Calculated properties

Task: estimate the r2SCAN + spin-orbit coupling result for Fe4MoNi in F-43m.
Answer: spin magnetisation 1.26 T

Q: What does r2SCAN + spin-orbit coupling give for MnNiRhZn in F-43m?
A: The spin magnetisation is 1.02 T.

Q: What does r2SCAN + spin-orbit coupling give for GeRbTe3V in P21/m?
A: The spin magnetisation is 0.12 T.

Task: estimate the r2SCAN + spin-orbit coupling result for Cr4InS8 in F-43m.
Answer: spin magnetisation 0.50 T